First-principles data

When GeTi<sub>2</sub>O<sub>6</sub> in C222 is calculated with GGA-PBEsol, the mean atomic volume is 18.9 Å3/atom.
We ran GGA-PBE on MoNbCN in P3m1 (P3m1 order with 62% unlike pairs) and found that its mean atomic volume is 10.5 Å3/atom.
When GeSb<sub>2</sub>SeTe<sub>3</sub> in Imm2 is calculated with PET-OMat-S (machine-learned potential), the mean atomic volume is 32.6 Å3/atom.
We ran r²SCAN on Zn<sub>2</sub>Pb<sub>2</sub>SSe<sub>3</sub> in Pm and found that its mean atomic volume is 26.6 Å3/atom.
When MoW in R-3m is calculated with CHGNet 0.3.0 (machine-learned potential) (remark: doubtful: it relaxed to a cell whose proportions differ from the given one's by over 8%), the mean atomic volume is 16.4 Å3/atom.
When chalcopyrite ZnSiAs<sub>2</sub> is calculated with PET-OMAD-S (machine-learned potential), the mean atomic volume is 21.4 Å3/atom.
We ran r²SCAN on InScN<sub>2</sub> in P4/mmm and found that its mean atomic volume is 12.0 Å3/atom.
When W<sub>2</sub>CsS<sub>6</sub> in Fd-3m is calculated with GGA-PBE, the mean atomic volume is 27.9 Å3/atom.